Within HSE06-D3(BJ)//r2SCAN+rVV10, the reaction H* + H* → H2(g) (recombinative desorption) at two neighbouring atoms of a step's edge (Si-H and Si-H) on stepped Si(001)-2x1:H surface, SB steps, no rebonding at the edge (4.73 nm² simulation cell) (remark: r2SCAN+rVV10 missed its lab check on barriers; a spin crossing wasn't calculated) is found to have an activation barrier of 2.39 eV and an effective energy barrier including the desorption step (largest climb from any state to any later state) of 2.39 eV.